Relaxed structures from a DFT study of interstitial O near the interface of amorphous Al2O3 on amorphous In3GaZn2O8

They can include metastable forms and reference structures, such as a clean host or a free molecule. Learned potentials proposed many of the starting structures, and made any amorphous part.

A periodic cell (Al52Ga10In30O159Zn20), relaxed in HSE06:
271
Lattice="11 0 0 0 11 0 0 0 26.1985" pbc="T T T"
O 0.53 10.162 0.112
In 8.345 3.515 0.243
O 7.442 9.386 0.282
O 5.52 7.021 0.522
In 2.611 3.655 0.591
Zn 3.56 0.371 0.727
Zn 6.838 0.163 0.816
Ga 5.643 5.105 0.835
O 9.402 5.177 0.923
O 5.91 3.089 1.031
In 3.461 7.447 1.047
O 1.286 7.722 1.104
In 9.261 9.048 1.19
O 3.846 5.16 1.405
In 0.278 5.92 1.415
Zn 0.027 2.443 1.559
O 9.144 2.337 1.702
O 3.267 9.734 1.684
O 3.298 2.031 1.924
Zn 1.331 9.75 1.912
O 1.051 3.976 2.273
O 6.75 5.236 2.431
O 5.837 0.131 2.47
O 0.84 0.838 2.556
O 9.277 7.529 2.567
O 8.843 10.543 2.579
Zn 8.649 5.676 2.655
In 5.366 2.155 2.766
O 3.681 7.413 3.076
O 5.913 6.163 3.151
Zn 4.142 5.229 3.44
Ga 10.335 0.108 3.494
Ga 2.336 1.544 3.473
Zn 8.86 2.727 3.541
O 0.522 6.499 3.601
In 4.218 9.449 3.555
O 0.255 9.459 3.625
O 7.154 1.974 3.959
O 9.445 4.499 4.057
O 4.734 3.495 4.197
Ga 10.196 7.752 4.174
In 7.242 10.737 4.202
O 3.451 0.319 4.323
In 0.653 4.43 4.32
Zn 2.249 7.127 4.332
O 6.065 9.022 4.343
O 10.016 1.484 4.613
O 2.682 5.292 4.834
O 1.769 2.59 4.884
In 6.534 7.084 4.93
O 8.6 7.164 5.184
O 2.951 8.684 5.298
Zn 1.219 9.527 5.379
In 6.321 2.913 5.63
O 8.822 10.169 5.63
O 6.888 5.023 5.784
O 10.902 8.119 5.917
Zn 4.339 0.516 6.043
O 6.361 0.538 6.031
In 8.991 4.99 6.116
In 3.135 3.877 6.196
O 0.133 4.873 6.293
In 9.161 1.053 6.497
Zn 1.179 1.598 6.531
O 5.191 6.971 6.482
O 4.527 2.404 6.624
O 8.129 2.946 6.769
O 1.173 10.668 6.89
In 8.971 8.451 6.954
Zn 0.408 6.578 7.102
In 3.861 8.3 7.191
Zn 5.866 5.425 7.41
O 10.612 2.038 7.495
O 4.322 10.329 7.639
O 2.135 2.839 7.743
O 9.421 6.42 7.722
O 1.796 7.768 7.919
O 7.21 8.765 8.024
In 6.449 10.772 8.023
O 4.173 4.694 8.14
Ga 0.955 9.479 8.241
O 8.379 0.556 8.421
In 4.008 2.542 8.709
O 10.203 9.139 8.806
O 5.958 1.716 8.942
In 7.79 2.766 8.866
O 6.851 4.785 8.994
In 0.382 2.999 9.111
Zn 8.654 5.583 9.295
O 4.357 8.086 9.303
O 9.457 3.824 9.729
Zn 2.282 7.529 9.867
In 6.55 8.171 9.911
O 1.831 9.665 9.86
In 3.969 10.143 9.895
O 3.257 1.093 10.012
In 4.818 5.184 10.104
In 9.256 0.091 10.222
O 6.084 10.207 10.217
O 10.866 1.316 10.359
O 1.81 3.746 10.4
O 8.498 7.206 10.43
Ga 10.151 8.049 10.36
Zn 1.504 0.433 10.69
O 4.617 3.243 10.746
O 0.531 6.924 10.671
Zn 5.964 1.656 10.944
O 7.968 1.679 10.909
O 3.205 6.304 11.081
O 5.999 6.516 11.149
O 9.841 9.518 11.531
Ga 2.974 2.764 11.565
In 9.231 2.973 11.87
In 1.42 5.31 11.854
O 3.719 9.546 12.037
Zn 7.851 6.401 12.16
O 2.091 1.313 12.333
In 4.472 7.498 12.291
O 10.848 4 12.44
O 7.947 4.535 12.608
O 5.336 1.225 12.705
O 6.225 8.554 12.71
Zn 5.523 10.341 12.798
O 2.885 4.088 12.85
O 10.02 1.414 13.318
Ga 9.914 8.964 13.312
O 8.686 7.581 13.514
Ga 0.837 1.442 13.622
O 0.615 8.379 13.749
In 2.452 9.449 13.666
O 0.9 5.662 14.027
O 3.402 7.527 14.009
Ga 5.901 2.045 14.216
Al 10.96 4.216 14.163
O 5.683 3.887 14.255
Al 7.531 4.207 14.288
Zn 3.851 4.473 14.36
O 7.705 2.411 14.48
In 7.117 8.506 14.59
O 1.327 10.945 14.579
O 6.36 10.452 14.682
O 0.925 2.878 14.764
O 9.419 9.934 14.828
O 9.44 4.494 15.017
Al 0.742 7.084 14.955
In 9.144 1.082 15.218
O 7.277 5.688 15.36
O 3.051 9.372 15.732
Al 3.632 7.622 15.848
O 5.25 1.566 15.934
O 4.043 5.755 15.9
Al 8.969 5.955 15.945
O 10.198 7.247 15.863
O 5.616 7.665 15.938
O 1.915 6.872 16.223
Al 6.152 0.06 16.294
O 2.999 3.515 16.293
Al 9.757 8.954 16.3
Al 1.805 10.512 16.273
Al 5.763 5.839 16.386
Al 1.213 2.635 16.523
O 8.07 8.47 16.614
O 10.375 2.061 16.709
Al 2.374 5.182 16.688
O 7.83 0.401 16.794
O 2.038 1.129 16.887
O 0.271 9.713 16.946
Al 4.534 2.863 16.952
O 0.634 4.309 17.063
O 5.73 4.173 17.229
Al 9.774 3.576 17.425
O 5.492 9.842 17.385
O 8.888 5.153 17.522
Al 6.527 8.268 17.474
O 8.037 2.882 17.846
O 3.849 7.75 17.845
O 6.622 6.401 17.955
Al 7.268 4.459 18.102
O 2.574 10.25 18.22
Al 7.913 1.225 18.347
Al 4.075 9.404 18.321
O 4.187 2.016 18.438
O 2.536 5.305 18.438
Al 2.524 1.122 18.707
Al 0.821 9.619 18.68
O 1.412 2.57 18.801
Al 2.693 6.967 18.916
Al 1.093 4.377 19.069
O 1.311 7.994 19.148
O 6.463 0.599 19.162
O 10.183 3.499 19.224
O 6.813 8.547 19.226
O 10.15 9.097 19.296
O 9.318 0.892 19.377
Al 10.88 1.854 19.543
O 0.023 5.75 19.474
O 0.771 0.208 19.571
Al 7.21 6.825 19.669
Al 5.051 1.529 19.93
O 7.496 4.75 19.86
Al 10.659 7.442 19.918
Al 9.424 5.055 20.003
O 8.913 6.822 20.043
O 4.518 9.374 20.114
Al 6.368 9.994 20.271
Al 9.482 10.366 20.273
O 3.348 0.871 20.387
O 3.436 6.794 20.501
O 5.926 6.407 20.837
O 5.9 2.84 20.896
O 1.844 4.317 20.857
O 7.962 10.204 21.056
Al 4.812 7.776 21.248
O 0.43 1.915 21.278
Al 6.111 4.653 21.252
O 5.556 0.364 21.381
Al 0.938 0.201 21.487
O 2.053 9.824 21.535
Al 3.765 10.465 21.471
Al 2.95 5.502 21.58
O 0.16 7.425 21.621
O 9.765 4.693 21.72
O 10.396 10.42 21.758
O 6.152 8.782 21.918
Al 1.391 3.111 22.054
O 4.372 4.575 22.129
Al 6.441 1.706 22.21
Al 1.7 8.155 22.376
O 3.629 8.284 22.548
Al 0.158 5.777 22.566
Al 7.559 9.489 22.61
O 8.131 2.13 22.671
O 7.16 4.769 22.756
O 1.946 6.321 22.762
O 2.804 2.433 22.92
Al 8.718 3.865 22.873
O 0.693 4.071 23.288
O 3.95 10.896 23.286
O 1.044 0.442 23.43
O 8.972 8.83 23.42
Al 10.433 9.935 23.433
Al 4.162 3.424 23.46
O 5.574 2.346 23.622
O 7.032 10.938 23.607
Al 2.672 0.929 23.85
O 0.743 8.79 23.843
O 10.188 6.023 24.005
O 5.016 6.373 24.01
Al 8.347 1.158 24.193
Al 6.568 5.7 24.161
Al 4.101 7.813 24.168
Al 5.372 10.687 24.319
O 9.809 0.251 24.524
O 9.296 3.561 24.515
Al 9.283 7.391 24.474
O 7.567 7.044 24.795
O 5.348 8.994 24.77
Al 0.009 4.039 24.896
O 4.056 3.407 25.231
Al 0.523 0.7 25.295
O 2.792 8.014 25.314
O 2.357 0.943 25.534
Al 5.69 2.495 25.515
O 6.619 4.519 25.477
O 7.461 1.726 25.602
Al 0.985 8.479 25.624
O 5.174 0.683 25.771
O 0.263 2.406 25.788
Al 6.5 8.101 25.781
O 1.151 4.916 25.944
O 10.162 8.002 25.852

A periodic cell (Al52Ga10In30O159Zn20, charge -2), relaxed in HSE06:
271
Lattice="11 0 0 0 11 0 0 0 26.1985" pbc="T T T"
O 5.334 7.127 0.248
O 0.242 10.069 0.215
O 10.034 4.703 0.345
O 7.476 9.397 0.3
In 8.293 3.578 0.405
Zn 6.856 0.214 0.737
Zn 3.573 0.383 0.705
In 2.707 3.728 0.699
Ga 5.742 5.244 0.746
O 5.895 3.177 1.044
In 3.389 7.43 1.028
O 7.529 5.35 1.072
O 1.252 7.749 1.096
In 9.334 9.007 1.114
In 0.224 5.943 1.427
O 3.981 5.223 1.453
Zn 0.025 2.501 1.579
O 9.16 2.259 1.746
O 3.242 9.754 1.696
O 3.322 2.018 1.948
Zn 1.321 9.744 1.911
O 1.086 3.972 2.324
O 9.464 7.347 2.403
O 5.883 0.139 2.454
O 0.854 0.808 2.564
O 8.86 10.423 2.629
In 5.397 2.165 2.743
Zn 8.152 5.822 2.815
O 3.803 7.439 3.044
O 6.262 6.011 3.287
Zn 4.445 5.292 3.443
Ga 10.336 0.097 3.479
Ga 2.343 1.519 3.467
In 4.258 9.488 3.515
Zn 8.907 2.764 3.559
O 0.624 6.512 3.618
O 0.253 9.431 3.633
O 7.187 1.998 3.952
O 9.388 4.589 3.981
Ga 10.233 7.711 4.111
O 4.769 3.465 4.236
In 7.279 10.759 4.18
O 3.476 0.324 4.341
In 0.697 4.466 4.313
Zn 2.373 7.104 4.295
O 6.047 9.104 4.433
O 10.036 1.476 4.615
O 2.786 5.288 4.807
O 1.787 2.571 4.884
In 6.461 7.128 4.943
O 8.594 7.213 5.103
O 2.989 8.67 5.295
Zn 1.237 9.478 5.363
In 6.377 2.905 5.649
O 8.835 10.185 5.657
O 6.89 5.006 5.893
O 10.903 8.097 5.904
Zn 4.394 0.513 6.037
O 6.415 0.575 6.047
In 3.214 3.803 6.077
In 8.984 5.031 6.059
O 0.114 4.868 6.263
In 9.192 1.057 6.505
Zn 1.235 1.572 6.538
O 5.252 7.019 6.595
O 4.583 2.393 6.666
O 8.2 2.945 6.782
In 8.976 8.454 6.912
O 1.247 10.634 6.873
Zn 0.422 6.576 7.074
In 3.861 8.326 7.202
Zn 5.877 5.426 7.478
O 10.683 1.922 7.557
O 2.166 2.881 7.707
O 9.422 6.436 7.693
O 4.354 10.347 7.653
O 1.803 7.766 7.929
In 6.471 10.797 8.036
O 7.257 8.801 8.057
O 4.208 4.709 8.225
Ga 0.97 9.483 8.241
O 8.393 0.584 8.44
In 4.016 2.586 8.725
O 10.221 9.163 8.817
In 7.814 2.779 8.875
O 5.971 1.737 8.97
In 0.423 3.001 9.107
O 6.892 4.78 9.064
Zn 8.691 5.593 9.279
O 4.351 8.121 9.333
O 9.506 3.834 9.717
Zn 2.311 7.537 9.872
In 6.558 8.19 9.916
O 1.84 9.688 9.863
In 3.978 10.176 9.907
O 3.249 1.122 10.015
In 9.285 0.1 10.217
In 4.855 5.181 10.166
O 6.09 10.224 10.237
O 10.873 1.351 10.416
O 1.839 3.748 10.412
O 8.521 7.21 10.432
Ga 10.168 8.065 10.362
Zn 1.509 0.444 10.714
O 0.551 6.939 10.673
O 4.638 3.242 10.796
O 7.99 1.686 10.924
Zn 5.991 1.677 10.968
O 3.223 6.318 11.109
O 6.015 6.551 11.177
O 9.851 9.528 11.541
Ga 2.991 2.768 11.596
In 9.268 2.97 11.868
In 1.439 5.322 11.864
O 3.71 9.575 12.06
Zn 7.872 6.403 12.159
In 4.472 7.529 12.315
O 2.103 1.316 12.361
O 10.868 4.01 12.446
O 7.961 4.536 12.605
O 5.333 1.248 12.724
O 6.22 8.586 12.731
Zn 5.516 10.368 12.819
O 2.896 4.101 12.874
O 10.036 1.433 13.35
Ga 9.913 8.976 13.325
O 8.678 7.598 13.515
Ga 0.852 1.455 13.66
In 2.457 9.475 13.707
O 0.618 8.406 13.758
O 0.884 5.699 14.001
O 3.401 7.547 14.033
Ga 5.892 2.058 14.246
Al 10.974 4.237 14.171
O 5.673 3.901 14.251
Al 7.523 4.214 14.282
Zn 3.823 4.46 14.424
O 7.699 2.423 14.488
In 7.113 8.531 14.607
O 1.336 10.966 14.626
O 6.359 10.484 14.694
O 0.964 2.914 14.766
O 9.413 9.943 14.84
O 9.447 4.512 15.014
Al 0.742 7.103 14.96
In 9.139 1.097 15.241
O 7.269 5.691 15.354
O 3.046 9.382 15.762
O 4.031 5.769 15.938
Al 8.96 5.976 15.937
O 10.192 7.264 15.855
Al 3.619 7.629 15.886
O 5.607 7.663 15.939
O 5.237 1.58 15.961
O 1.905 6.883 16.226
Al 6.148 0.075 16.319
O 3.005 3.546 16.335
Al 9.752 8.966 16.32
Al 1.808 10.53 16.337
Al 5.756 5.839 16.395
Al 1.228 2.672 16.537
O 8.059 8.464 16.615
O 10.393 2.094 16.681
O 7.834 0.401 16.8
Al 2.364 5.219 16.767
O 2.028 1.164 16.921
Al 4.517 2.857 17.01
O 0.261 9.711 16.975
O 0.65 4.347 17.051
O 5.721 4.169 17.231
Al 9.777 3.601 17.394
O 5.472 9.832 17.351
O 8.882 5.172 17.506
Al 6.503 8.27 17.476
O 8.04 2.889 17.779
O 3.84 7.75 17.89
O 6.613 6.39 17.954
Al 7.27 4.457 18.086
O 2.535 10.259 18.201
Al 4.056 9.43 18.321
Al 7.874 1.251 18.351
O 4.148 2.026 18.491
O 2.532 5.346 18.522
Al 0.828 9.626 18.728
Al 2.482 1.147 18.773
O 1.402 2.624 18.842
O 6.413 0.637 19.121
Al 1.084 4.41 19.141
Al 2.766 6.992 19.081
O 10.164 3.52 19.177
O 1.342 8.005 19.227
O 6.784 8.547 19.209
O 10.146 9.107 19.306
O 9.291 0.911 19.353
O 10.989 5.783 19.422
O 0.748 0.266 19.548
Al 10.841 1.893 19.549
Al 7.17 6.849 19.677
O 7.52 4.686 19.836
Al 10.632 7.449 19.923
Al 5.005 1.501 19.994
Al 9.406 5.054 19.963
O 8.876 6.817 20.031
O 4.47 9.506 20.039
Al 9.414 10.38 20.25
Al 6.263 9.96 20.275
O 3.272 0.882 20.443
O 3.468 6.756 20.688
O 5.941 6.314 20.837
O 5.863 2.82 20.94
O 1.724 4.377 20.985
O 7.891 10.212 21.001
Al 6.196 4.571 21.231
O 0.34 1.968 21.29
O 5.534 0.356 21.372
Al 0.863 0.259 21.482
O 1.901 9.84 21.472
Al 3.671 10.372 21.477
O 9.863 4.633 21.62
O 0.087 7.434 21.631
Al 2.889 5.481 21.749
Al 4.887 7.509 21.701
O 10.303 10.482 21.738
O 6.141 8.77 21.892
Al 1.198 3.17 22.185
Al 6.5 1.638 22.261
O 4.297 4.534 22.293
Al 1.601 8.22 22.372
O 3.531 8.527 22.524
O 8.116 2.309 22.628
Al 0.077 5.793 22.563
Al 7.487 9.612 22.607
O 7.177 4.869 22.723
O 1.857 6.405 22.844
O 2.616 2.423 22.979
Al 8.819 4.152 22.974
O 3.864 10.962 23.268
O 0.917 0.439 23.406
Al 10.353 10.057 23.433
O 6.982 0.091 23.499
Al 4.065 3.281 23.501
O 0.573 4.168 23.462
O 5.001 6.78 23.454
O 8.886 8.937 23.45
O 5.475 2.201 23.629
O 9.687 5.937 23.692
O 0.639 8.851 23.842
Al 2.538 0.888 23.873
Al 6.358 5.795 24.003
Al 8.564 1.647 24.239
Al 4.043 8.118 24.163
Al 5.349 10.952 24.248
Al 9.108 7.401 24.374
O 9.306 3.335 24.512
O 9.758 0.362 24.573
O 7.389 7.098 24.711
O 5.339 9.215 24.735
Al 0.04 4.026 25.197
O 6.043 4.526 25.154
O 3.868 3.127 25.259
O 2.725 8.104 25.295
Al 0.435 0.634 25.386
O 2.246 0.548 25.534
Al 5.649 2.605 25.517
O 7.433 1.86 25.612
Al 0.896 8.441 25.594
O 10.129 7.8 25.748
Al 6.453 8.236 25.718
O 5.187 0.745 25.829
O 0.423 2.348 25.863
O 1.426 5.013 25.962

A periodic cell (Al52Ga10In30O159Zn20, charge +2), relaxed in HSE06:
271
Lattice="11 0 0 0 11 0 0 0 26.1985" pbc="T T T"
O 0.763 10.23 0.036
In 8.328 3.552 0.238
Ga 5.172 4.88 0.341
In 2.349 3.413 0.431
O 7.349 9.216 0.386
O 5.449 6.807 0.513
Zn 3.53 0.318 0.71
Zn 6.807 0.045 0.779
O 5.865 3.122 0.999
O 9.271 5.243 1.009
In 3.398 7.398 1.04
O 1.279 7.739 1.129
In 9.195 8.987 1.246
O 3.581 5.056 1.342
In 0.238 5.916 1.477
Zn 10.938 2.352 1.605
O 9.062 2.339 1.69
O 3.277 9.662 1.688
O 3.265 1.982 1.922
Zn 1.317 9.778 1.912
O 0.952 3.915 2.298
O 5.828 0.026 2.457
O 6.461 5.744 2.506
O 0.818 0.789 2.594
O 9.42 7.474 2.579
O 8.856 10.517 2.592
In 5.378 2.042 2.685
Zn 8.624 5.722 2.771
O 4.047 7.323 3.03
Zn 3.807 4.726 3.235
O 5.639 6.021 3.404
Ga 2.326 1.514 3.494
Zn 8.847 2.706 3.537
In 4.322 9.505 3.514
Ga 10.325 0.049 3.583
O 0.653 6.476 3.616
O 0.283 9.428 3.643
O 7.144 1.928 3.92
O 4.791 3.37 4.098
O 9.371 4.497 4.083
Ga 10.312 7.728 4.193
In 7.29 10.738 4.226
O 3.479 0.306 4.316
In 0.623 4.373 4.33
Zn 2.471 7.019 4.302
O 6.14 9.002 4.335
O 10 1.499 4.608
O 2.702 5.173 4.786
O 1.768 2.558 4.907
In 6.564 7.211 5.222
O 8.63 7.159 5.155
O 3.019 8.637 5.177
Zn 1.297 9.481 5.372
In 6.302 2.884 5.598
O 8.899 10.187 5.598
O 6.854 5.055 5.75
O 10.948 8.096 5.929
O 6.371 0.545 6.024
Zn 4.331 0.549 6.051
In 8.979 4.96 6.155
In 3.039 3.917 6.337
O 0.158 4.859 6.284
In 9.166 1.071 6.516
O 5.028 6.87 6.486
Zn 1.173 1.565 6.557
O 4.505 2.449 6.605
O 8.093 2.96 6.755
O 1.19 10.637 6.869
In 9.046 8.462 6.952
Zn 0.412 6.554 7.128
In 3.821 8.311 7.195
Zn 5.807 5.344 7.41
O 10.6 2.108 7.463
O 4.322 10.319 7.597
O 9.424 6.386 7.71
O 2.122 2.768 7.803
O 7.153 8.664 7.815
O 1.803 7.763 7.897
In 6.458 10.741 8.003
O 4.113 4.67 8.166
Ga 0.958 9.479 8.249
O 8.385 0.524 8.418
In 4.016 2.495 8.728
O 10.206 9.102 8.769
O 5.959 1.689 8.944
In 7.769 2.76 8.874
O 6.829 4.779 8.973
In 0.358 2.971 9.157
Zn 8.651 5.562 9.306
O 4.361 8.067 9.268
O 9.431 3.805 9.736
In 6.546 8.093 9.774
Zn 2.258 7.54 9.876
O 1.851 9.63 9.854
In 4.013 10.104 9.914
O 3.299 1.032 10.009
In 4.763 5.187 10.132
O 6.156 10.121 10.109
In 9.219 0.109 10.272
O 10.898 1.237 10.291
O 1.8 3.759 10.407
O 8.475 7.211 10.383
Ga 10.132 8.049 10.355
O 0.503 6.909 10.636
Zn 1.544 0.407 10.69
O 4.595 3.236 10.746
O 7.947 1.699 10.913
Zn 5.942 1.68 10.962
O 3.186 6.333 11.088
O 5.978 6.53 11.116
O 9.833 9.514 11.518
Ga 2.953 2.8 11.594
In 9.163 3.008 11.927
In 1.397 5.333 11.859
O 3.74 9.56 12.039
Zn 7.812 6.464 12.157
O 2.085 1.334 12.319
In 4.48 7.508 12.306
O 10.827 4.004 12.426
O 7.909 4.589 12.603
O 5.345 1.219 12.713
O 6.223 8.544 12.749
O 2.891 4.138 12.85
Zn 5.523 10.336 12.868
O 10.004 1.413 13.288
Ga 9.92 8.982 13.312
O 8.697 7.6 13.504
Ga 0.819 1.456 13.603
O 0.624 8.402 13.737
In 2.457 9.472 13.673
O 0.884 5.688 14.007
O 3.397 7.555 14.016
Al 10.948 4.241 14.148
Ga 5.909 2.066 14.212
O 5.68 3.905 14.261
Al 7.52 4.247 14.291
O 7.719 2.442 14.438
Zn 3.849 4.492 14.376
In 7.137 8.513 14.611
O 1.326 10.974 14.573
O 0.919 2.901 14.735
O 6.384 10.469 14.697
O 9.428 9.955 14.826
Al 0.746 7.106 14.948
O 9.43 4.524 14.996
In 9.138 1.1 15.21
O 7.278 5.722 15.368
O 3.045 9.402 15.744
O 5.266 1.591 15.931
O 4.048 5.784 15.909
Al 8.979 5.978 15.943
O 10.203 7.275 15.858
Al 3.632 7.65 15.855
O 5.617 7.698 15.953
O 1.913 6.885 16.222
Al 6.164 0.086 16.302
O 3.007 3.536 16.275
Al 9.764 8.981 16.304
Al 1.795 10.546 16.271
Al 5.765 5.874 16.396
Al 1.209 2.653 16.487
O 8.078 8.5 16.625
O 10.377 2.083 16.687
Al 2.384 5.2 16.688
O 7.841 0.428 16.803
O 2.035 1.16 16.891
Al 4.546 2.89 16.942
O 0.271 9.747 16.959
O 0.645 4.312 17.073
O 5.739 4.202 17.231
Al 9.785 3.586 17.436
O 5.498 9.878 17.399
O 8.908 5.171 17.52
Al 6.532 8.303 17.479
O 8.05 2.904 17.849
O 3.844 7.788 17.84
O 6.638 6.431 17.959
Al 7.285 4.484 18.088
O 2.572 10.294 18.247
Al 4.071 9.44 18.317
Al 7.935 1.248 18.356
O 4.2 2.039 18.431
O 2.542 5.324 18.438
Al 2.543 1.161 18.704
Al 0.82 9.651 18.694
O 1.422 2.58 18.846
Al 2.685 6.995 18.893
Al 1.103 4.39 19.067
O 6.482 0.626 19.18
O 10.194 3.518 19.24
O 1.309 8.022 19.153
O 6.825 8.58 19.232
O 10.153 9.122 19.322
O 9.325 0.93 19.412
O 0.041 5.767 19.498
O 0.752 0.214 19.628
Al 10.896 1.877 19.585
Al 7.232 6.861 19.657
Al 5.063 1.557 19.919
O 7.511 4.765 19.85
Al 10.667 7.466 19.92
Al 9.437 5.075 20.007
O 8.926 6.839 20.054
O 4.535 9.411 20.119
Al 6.395 10.032 20.265
Al 9.518 10.403 20.302
O 3.366 0.911 20.401
O 3.447 6.833 20.47
O 5.947 6.442 20.825
O 5.902 2.868 20.892
O 1.862 4.341 20.86
O 7.987 10.211 21.074
Al 6.136 4.684 21.193
Al 4.824 7.811 21.207
O 0.451 1.939 21.327
O 5.575 0.387 21.404
Al 0.96 0.221 21.524
Al 2.971 5.536 21.539
Al 3.789 10.503 21.466
O 0.166 7.448 21.633
O 2.087 9.847 21.568
O 9.771 4.719 21.742
O 10.413 10.448 21.814
O 6.15 8.791 21.942
Al 1.425 3.145 22.07
O 4.413 4.645 22.102
Al 6.423 1.751 22.203
Al 1.726 8.173 22.367
Al 0.189 5.803 22.531
O 3.659 8.247 22.554
Al 7.579 9.461 22.601
O 8.119 2.098 22.71
O 7.187 4.751 22.695
O 1.974 6.337 22.745
Al 8.727 3.825 22.849
O 2.864 2.534 22.957
O 0.712 4.114 23.29
O 3.975 10.891 23.307
O 8.982 8.79 23.428
O 1.135 0.509 23.471
Al 4.218 3.542 23.462
Al 10.427 9.898 23.461
O 5.549 2.357 23.635
O 7.059 10.85 23.676
Al 2.762 1.012 23.844
O 0.767 8.795 23.842
Al 6.63 5.652 24.104
O 10.287 6.039 24.069
O 5.039 6.287 24.118
Al 8.345 1.081 24.203
Al 4.092 7.734 24.157
Al 5.386 10.588 24.323
O 9.854 0.247 24.543
O 9.287 3.637 24.519
Al 9.31 7.392 24.509
Al 10.929 4.304 24.829
O 7.601 6.972 24.812
O 5.327 8.903 24.815
Al 0.583 0.767 25.255
O 4.134 3.627 25.271
O 2.789 7.944 25.308
O 6.632 4.408 25.36
O 2.473 1.21 25.542
Al 5.771 2.433 25.479
O 7.486 1.683 25.616
Al 1.025 8.512 25.62
O 5.193 0.634 25.766
O 0.319 2.461 25.849
Al 6.45 7.942 25.8
O 10.169 8.109 25.859
O 1.073 4.985 25.982
